Calculated properties

formula & space group & case & functional & remark & result \\
\hline
the gas-phase dissociative electron attachment e⁻ + RhCl(CO)3 → Rh(CO)3⁻ + Cl & - & - & B2GP-PLYP-D3(BJ)//ωB97X-D3(BJ) & not checked against measurements & thermochemical threshold energy at 0 K 0.89 eV \\
NaZn$_{4}$Sb$_{3}$ & P6$_{3}$/mmc, hexagonal & crystal structure from r2SCAN & r2SCAN + Boltzmann transport with a constant mean free path & not checked against measurements; its Fermi surface is small, so slight doping could change this greatly; it has a gap, or nearly one, in some functional, so may be no metal & transverse orbital magnetoresistance Δρ/ρ (averaged over three axes, with field times mean free path at 100 T nm) 10 %; transverse orbital magnetoresistance Δρ/ρ (averaged over three axes, with field times mean free path at 1000 T nm) 220 %; longitudinal orbital magnetoresistance Δρ/ρ (averaged over three axes, with field times mean free path at 100 T nm) 3.9 %; longitudinal orbital magnetoresistance Δρ/ρ (averaged over three axes, with field times mean free path at 1000 T nm) 19 % \\
gas-phase elimination of atomic sulfur from WO$_{2}$S⁺ yielding WO$_{2}$⁺ & - & - & ωB97M-V//ωB97X-D3(BJ) & not checked against measurements & dissociation energy at 0 K 3.54 eV \\
Al$_{2}$Y & Fd$\bar{3}$m, cubic & Al-site vacancy & RPBE & the same calculation in r2SCAN missed its lab check on diffusion in compounds & effective formation energy (stoichiometric crystal at 300 °C) 1.53 eV \\
dissociation of CFI into CF and I in the gas phase & - & - & CCSD(T)//ωB97X-D3(BJ) & not checked against measurements & bond dissociation energy at 0 K 1.90 eV \\
a-In–Ga–Zn–O with cation ratio In:Ga:Zn = 1:1:4 & - & Zn atom (bonded to 4 O; 3.49 Å from the defect) at interstitial H (charge -1; as H on metal; nearest metals Ga at 1.5 Å, Ga at 2.3 Å, Zn at 2.5 Å, Zn at 3.0 Å and Ga at 3.1 Å) & DFT-r2SCAN & not checked against measurements; a learned potential made the glass; usually not the lowest form at this charge; without the cell's charged background, about 0.2 eV higher per unit of positive charge; with the core hole its sign may differ & initial-state Zn 1s binding-energy shift (relative to its element's mean in the defect-free film) 0.13 eV; initial-state Zn 1s binding-energy shift (relative to the same atom without the defect) 0.06 eV \\
gas-phase dissociative electron attachment e⁻ + Se(NMe2)2 → Se(NMe2)⁻ + NMe2 & - & - & r2SCAN-D4//ωB97X-D3(BJ) & not checked against measurements & thermochemical threshold energy at 0 K 0.21 eV \\
reaction Ir(Me-amd)(CO)2* + H* → Ir(CO)2* + HMe-amd* on Ir(111) & - & HMe-amd: N,N'-dimethylacetamidine, Me-amd: N,N'-dimethylacetamidinate & harmonic transition-state theory on RPBE//rev-vdW-DF2 & DFT didn't follow the whole path & log10 of the forward rate constant in s⁻¹ (200 °C, per site at unit coverages) -9.2; log10 of the forward rate constant in s⁻¹ (300 °C, per site at unit coverages) -6.0; log10 of the forward rate constant in s⁻¹ (400 °C, per site at unit coverages) -3.7; log10 of the backward rate constant in s⁻¹ (300 °C, per site at unit coverages) 1.0 \\
substitutional C on the Si site near the SiO$_{2}$/4H-SiC(1$\bar{1}$00) interface & - & 5.5 Å into the 4H-SiC from interface 1, at a site bonded to 4 C, Fermi level at the VBM of 4H-SiC, against graphite and Si & DFT-HSE06 & one site in one model; not checked against measurements & formation energy (charge 0) 3.79 eV \\
Heusler Ni$_{2}$TaAl & - & crystal structure from r2SCAN & PBEsol + Boltzmann transport with a constant mean free path & the same calculation in r2SCAN missed its lab check; the lattice has imaginary phonons at 295 K in one or more functionals & ordinary weak-field Hall coefficient at 295 K (negative if electron-like) 2.77 ×10⁻¹⁰ m³/C \\
gaseous In(OEt)3 & - & name: triethoxoindium & ωB97M-V//ωB97X-D3(BJ) & not checked against measurements & vertical ionization energy 9.63 eV; adiabatic ionization energy 8.63 eV; adiabatic electron affinity 1.49 eV; anion vertical detachment energy 2.77 eV \\
gas-phase reaction Se(OtBu)2 + H2O → Se(OH)(OtBu) + tBuOH & - & - & transition-state theory on ωB97M(2)//PBE0-D3(BJ) & not checked against measurements; the barrier from the reactants' complex may be much higher & log10 of the rate per molecule in s⁻¹ under 100 Pa of the co-reactant (200 °C) -13.1; log10 of the rate per molecule in s⁻¹ under 100 Pa of the co-reactant (300 °C) -10.4; log10 of the rate per molecule in s⁻¹ under 100 Pa of the co-reactant (400 °C) -8.5 \\
*CCHCHCHC → *CHCHC + *CHC on the Si-terminated (110) facet of Mo$_{3}$Si & - & - & harmonic transition-state theory on RPBE//rev-vdW-DF2 & - & log10 of the forward rate constant in s⁻¹ (200 °C) -1.9; log10 of the forward rate constant in s⁻¹ (300 °C) 0.6; log10 of the forward rate constant in s⁻¹ (400 °C) 2.4; log10 of the backward rate constant in s⁻¹ (300 °C, per site at unit coverages) 2.6 \\
AlMe2Cl adsorbed on bare GaSb(110) & - & coverage 0.63 per nm², intact & ωB97M-V//r2SCAN+rVV10 & the same calculation in r2SCAN+rVV10 missed its lab check & adsorption energy (against half a free [AlMe2Cl]2 molecule) -0.75 eV \\
AlH/Rh(111) & - & - & RPBE//rev-vdW-DF2 & the same calculation in rev-vdW-DF2 missed its lab check & formation energy (against Al(s) and H2(g)) -1.12 eV \\
InGaZnO$_{4}$ in the amorphous phase & - & Ga atom (bonded to 4 O; to 5 O without the defect; 2.45 Å from the defect) at an O vacancy holding one H (charge +1; as H on metal; the missing O was bonded to 2 Ga and 1 Zn; nearest metals Zn at 2.2 Å, Ga at 2.2 Å, Ga at 2.4 Å, Zn at 2.8 Å and Ga at 3.2 Å) & DFT-r2SCAN & not checked against measurements; a learned potential made the glass; without the cell's charged background, about 0.2 eV higher per unit of positive charge; with the core hole its sign may differ & initial-state Ga 1s binding-energy shift (relative to its element's mean in the defect-free film) 0.46 eV; initial-state Ga 1s binding-energy shift (relative to the same atom without the defect) 0.30 eV \\
aqueous-phase [Zn(NH$_{3}$)(H$_{2}$O)$_{5}$]2+ & - & octahedrally coordinated, singlet spin state & ωB97M-V/SMD//B3LYP-D4 with no outer waters & - & HOMO energy -11.401 eV; LUMO energy (may be a diffuse state) 0.382 eV; continuum solvation energy -889.4 kJ/mol; dipole moment (about the center of mass) 4.31 D \\
tetragonal (P42/nmc) ZrO2 with Al on 12.5% of the cation sites and compensating vacancies on 3.12% of the O sites, with the dopants filling adjacent cation planes in turn, normal to the polar phase's a axis & - & Zr$_{28}$Al$_{4}$O$_{62}$ periodic cell, no epitaxial constraint, relaxed lattice & DFT (LDA) & not checked against measurements & calculated band gap (counting any defect levels) 3.8 eV \\
TiO$_{2}$:Mg (rutile, 1 Mg_Ti + 1 V_O in 8 f.u.) & - & most stable of the configurations tested, unstressed, monoclinic Cm, axes as in ideal rutile with a ≤ b & PBEsol on r2SCAN+rVV10 geometries & not checked against measurements & mean Born effective charge of O along a -2.72 e; mean Born effective charge of O along b -2.72 e; mean Born effective charge of O along c -3.15 e \\
gaseous Ru(C6H6)(chd) & - & 10 Pa in 100 Pa of N2, chd: 1,3-cyclohexadiene & unimolecular rate theory on ωB97M-V//PBE0-D3(BJ) & this method missed its lab check on main-group rates; faster routes may be missing; unsure, as CCSD(T) disagrees & log10 of an upper bound on the total one-step unimolecular decomposition rate in s⁻¹ (100 °C) -22.8; log10 of an upper bound on the total one-step unimolecular decomposition rate in s⁻¹ (200 °C) -14.0; log10 of an upper bound on the total one-step unimolecular decomposition rate in s⁻¹ (300 °C) -8.3; log10 of an upper bound on the total one-step unimolecular decomposition rate in s⁻¹ (400 °C) -4.3; temperature at which an upper bound on the total one-step unimolecular decomposition rate reaches 0.01 s⁻¹ 475 °C \\
gas-phase electron-impact dissociative ionization FeBr$_{2}$(CO) + e⁻ → Br⁺ + FeBr(CO) + 2e⁻ & - & - & r2SCAN-D4//ωB97X-D3(BJ) & not checked against measurements & thermochemical threshold energy at 0 K 14.61 eV \\
gas-phase reaction BH2(NEtMe) → BH + HNEtMe & - & - & r2SCAN-D4//PBE0-D3(BJ) & not checked against measurements; the program warned about an electronic state & reaction enthalpy at 298 K 528.6 kJ/mol \\
clean Ag(111) & - & ordered monolayer of the thiol C11H24S (R-SH → RS* + ½ H2, R = undecyl), molecules packed at 3.97 per nm², 2 to a cell & BEEF-vdW on rev-vdW-DF2 geometries & not checked against measurements; without the metal adatoms that real thiolates bind & reaction energy per molecule (from the uncoated surface and the gas, negative if favourable) -0.94 eV \\
monoclinic hafnium(IV) oxide & - & O-site vacancy, charge -2, spin 1, on the O site with 4 Hf at a mean 2.20 Å, about C1 symmetry, nucleus: O with 4 Hf at 2.12 to 2.25 Å, 2.25 Å from the atom with the most spin & DFT-HSE06 & the ground state is unsure & principal ¹⁷O hyperfine value (smallest in size) -1.40 MHz; principal ¹⁷O hyperfine value (middle in size) -5.36 MHz; principal ¹⁷O hyperfine value (largest in size) -10.8 MHz; core-polarization part of the isotropic ¹⁷O hyperfine coupling 2.73 MHz \\
O in place of N at the 180° domain wall on (10-10) in wurtzite AlN & - & the zigzag inversion boundary IDB*, charge +1, one defect per 93 Å² of wall, wall moving held flat & LDA on r2SCAN+rVV10 geometries & not checked against measurements & barrier for the same area of wall without the defect 2.976 eV \\
the reaction N2H4* + F* → NH2NH* + HF* on Mo(110) precovered with 10.7 F per nm² & - & 1.12 nm² cell & r2SCAN+rVV10//rev-vdW-DF2 & the same calculation in rev-vdW-DF2 missed its lab check on clean surfaces' barriers; the layer has a lower arrangement that the search missed; the layer rearranges into a higher form than its reference, and a lower one may exist & energy of the transition state less that on the clean surface, both relative to the gas 0.26 eV \\
a-Al$_{2}$O$_{3}$ (7.2 OH/nm²) & - & thiophene adsorbed, slab cell with a surface area of 1.11 nm² & transition-state theory on HSE06-D3(BJ)//r2SCAN+rVV10 & not checked against measurements; includes a surface proton's move; one patch of a glass that a learned potential made; the slab has a lower form & Arrhenius activation energy of molecular desorption (250 °C) 0.76 eV; log10 of the rate constant of molecular desorption in s⁻¹ (150 °C) 6.9; log10 of the rate constant of molecular desorption in s⁻¹ (250 °C) 8.6; log10 of the rate constant of molecular desorption in s⁻¹ (350 °C) 9.8; log10 of the rate constant of molecular desorption in s⁻¹ (450 °C) 10.6 \\
gaseous TaF2 & - & - & PBE0-D3(BJ) & a ground state's spin is unsure & dipole moment 0.01 D; HOMO energy -6.04 eV; calculated HOMO-LUMO gap 3.34 eV; zero-point energy 8.2 kJ/mol; standard entropy at 298 K 293 J/(mol K); harmonic wavenumber of the strongest infrared band 648 cm-1 \\
Ta2N & P-31m & Co on Ta's site, rich limits set by the pure elements or spontaneous vacancies, ignoring other compounds & PBEsol on r2SCAN geometries & not checked against measurements & solution energy (Ta-rich, Co from bulk Co) 2.43 eV; solution energy (N-rich, Co from bulk Co) 0.84 eV \\
a stack of HfO2 on In-terminated InP(001) & - & interface 1, the upper cation-terminated (001) face of InP against HfO2 & DFT-r2SCAN & one small model of the interface; the same calculation in HSE06 missed its lab check & valence band offset (VBM of InP less that of amorphous HfO2) 1.28 eV; conduction band offset (CBM of amorphous HfO2 less that of InP) 2.17 eV \\
rock salt ZnO with uncompensated vacancies on 6.25% of the O sites & - & Zn$_{48}$O$_{45}$ periodic cell, no epitaxial constraint, relaxed lattice & DFT (LDA) & the same calculation in r2SCAN+rVV10 missed its lab check; an electronic state is unsure & energy relative to the wurtzite phase 246.2 meV per formula unit \\
In$_{2}$O$_{3}$ in the amorphous phase & - & In atom (neighbours O at 2.12, 2.18, 2.21 and 2.21 Å; H at 1.80 Å; nearest metal In at 3.26 Å; 1.8 Å from the defect) at an O vacancy holding one H (charge 0; as H on metal; the missing O was bonded to 3 In; nearest metals In at 2.1 Å, In at 2.5 Å, In at 2.5 Å, In at 3.3 Å and In at 3.6 Å) & LAK on r2SCAN geometries & a learned potential made the glass; it may ionize in a larger cell; this form is never the stable one in HSE06 & net s spin on the atom (in its PAW sphere) 0.015 electrons; net p spin on the atom (in its PAW sphere) 0.018 electrons; net d spin on the atom (in its PAW sphere) 0.002 electrons \\